DFT results

With CCSD(T)//ωB97X-D3(BJ), we obtain for electron-attachment-induced OH loss from gas-phase CF$_3$OH giving CF$_3$⁻ (parent molecule: trifluoromethanol) (remark: not checked against measurements) a thermodynamic threshold energy at 0 K of 3.11 eV.